LaCu2InO4 (P-3m1), neutral Cu-on-La antisite, 32-atom cell
functional: HSE06
mean outward shift of the defect site's first shell of neighbours: -0.239 Å
largest shift of a host atom: 0.242 Å

MgAu5Cu4 (P4/mmm)
functional: PET-OMat-S (machine-learned potential)
lowest optical phonon at the zone centre (negative if imaginary): 42.73 cm⁻¹

Cu2HgSiSTe3 (Cm), In substituting for Hg, 1 in 4
functional: HSE06
theoretical widest gap near the Fermi level: 0.340 eV
theoretical gap between filled and empty levels: 0.000 eV

Rh3Pt7 (C2/m), (100) surface, 6.9 Å film
functional: SOGGA
remark: doubtful: it includes the strain energy of another functional's geometry
surface energy: 2.58 J/m2

(110) InAlP₂ surface (I-42d), 4.0 Å film
functional: HSE06
electron affinity: 3.44 eV

VPt14Ni (P4/mmm)
functional: PBEsol
density of states within about 0.4 eV of the Fermi level: 1.296 states/eV per atom
spin polarisation near the Fermi level: -5.55 %
largest spin moment on one atom: 0.588 μB

Ti₃IrRhIn₃ (P3), Ru_Rh, 1 in 6
functional: r²SCAN
lattice constant a: 7.311 Å
lattice constant c: 3.046 Å
mean distance from the doped site to its 11 nearest neighbours: 2.775 Å
change in volume per atom: 0.009 %

(010) Fe₂Hf₃Si₄ surface (C2/m), 5.8 Å film
functional: HSE06
density of states within about 0.2 eV of the Fermi level: 0.276 states/eV per atom
spin polarisation near the Fermi level: -4.21 %
largest spin moment on one atom: 2.983 μB

BaCrSeO₆ (C2), neutral Oᵢ, 27-atom cell
functional: MS0
theoretical widest gap near the Fermi level: 1.244 eV
theoretical gap between filled and empty levels: 1.244 eV

AgZn₇Ga₄ (P-3m1)
functional: OFR2
density of states within about 0.4 eV of the Fermi level: 0.306 states/eV per atom

BaCa3Pd (P63/mmc), (10-10) surface, 7.0 Å film
functional: HSE06
remark: doubtful: it includes the strain energy of another functional's geometry
surface energy: 0.38 J/m2

(100) baddeleyite-type TaNO surface, 4.9 Å film
functional: HSEsol
ionization potential: 7.43 eV